Calculated properties

Crystal & Symmetry & Method & Anisotropy constant K in PBE [MJ/m³] & Anisotropy energy per magnetic atom in PBE [meV] & Orbital moment of the most magnetic atom in PBE [μB] \\
\hline
F7Fe2Rb & P-62m & PBE with spin-orbit coupling in second variation & 0.34 & 0.481 & 0.029 \\